First-principles data

Calculations on CsRbVF2Br4 (space group I-4m2) with HSE06 (remark: doubtful) yield a hole eff. mass (directional harmonic avg.) of 1.373 mₑ. Calculations on D022 TaPd3 (space group I4/mmm) (+1.6% uniaxial strain along [100]) with PBEsol yield a D(E) averaged from about 0.2 eV below to about 0.2 eV above EF of 0.363 states/eV per atom, an average Fermi velocity of 5.230 10⁵ m/s, an E_strain of 1.987 meV atom⁻¹ and an axial stress under uniaxial loading (tensile positive) of 2.777 GPa. With SevenNet-0+D3(BJ) (machine-learned potential), we obtain for In3Ga4P3Sb4 (space group R3m) (at 8 GPa) an atomic volume of 24.0 Å³/atom. With r²SCAN, we obtain for Ta5MoCo4 (space group P4/mmm) a D(E) averaged from about 0.2 eV below to about 0.2 eV above EF of 1.048 states/eV per atom. With r2SCAN+D3(BJ), we obtain for UH2O4 (space group Cmce) a static k value of 9.4. Calculations on BiAlH6 (space group Fm-3m) with SevenNet-0 (machine-learned potential) yield an E_form of 0.23 eV per atom. Calculations on Sc2AgLi (space group Cmcm) (on the lattice of Sc2AgZn) with LAK yield a D(E) averaged from about 0.2 eV below to about 0.2 eV above EF of 0.852 states/eV per atom. With optPBE-vdW, we obtain for Hf4CN2 (space group P1) (P1 order with 25% unlike pairs) (remark: doubtful: it includes the strain energy of another functional's geometry) an energy relative to the C2/m ordering of -21.59 meV atom⁻¹. With HSE06, we obtain for AlB3As4 (space group R3m) (+3% uniaxial strain along [1-100]) a lattice parameter a of 3.587 Å, a c-axis lattice parameter of 35.14 Å, a D_calc of 4.650 g/cm3, a mean nearest-neighbour distance of 2.110 Å, a shortest As nearest-neighbour distance of 2.068 Å and a maximum distance from As to its first-shell neighbors of 2.319 Å. Calculations on EuZnSbF (space group P4/nmm) with PBEsol yield an optical reflectivity at a wavelength of 589 nm of 33.87 %, a 589 nm refractive index of 3.699, an imaginary part of the refractive index at 589 nm of 0.542, a 193 nm refractive index of 0.712 and an imaginary part of the refractive index at 193 nm of 1.710. With vdW-DF2, we obtain for ordered K1.5Rb1.5H2Br (space group C2) an atomic volume of 31.1 Å³/atom. With MACE-MPA-0 (machine-learned potential), we obtain for Zr4N2O5 (space group I4cm) a minimum optical phonon frequency ω_min at the Γ point (imaginary modes negative) of 108.3 cm-1. Calculations on C8H10N14O4 (space group P-1) (+2% biaxial strain in the (001) plane, other dimensions held) with r2SCAN+D4 yield a hole eff. mass (directional harmonic avg.) of 2.119 mₑ. Calculations on C12H12Br2Cl2AuN2 (space group P-1) with HSE06+D3(BJ) yield an E_form of -0.09 eV per atom. With r²SCAN, we obtain for MnOs6Al5 (space group Cmmm) an optical reflectivity at a wavelength of 589 nm of 49.67 %, a 589 nm refractive index of 2.255, an imaginary part of the refractive index at 589 nm of 2.707, a 193 nm refractive index of 1.732 and an imaginary part of the refractive index at 193 nm of 1.644. With LC-ωPBE+SOC, we obtain for Ba2AuP (space group R3m) a calculated Eg (direct) of 5.373 eV, a shear modulus (VRH average) of 13.33 GPa, an E_VRH of 33.94 GPa, an elastic constant C11 of 47.45 GPa, an elastic constant C12 of 18.60 GPa and an elastic constant C13 of 13.67 GPa.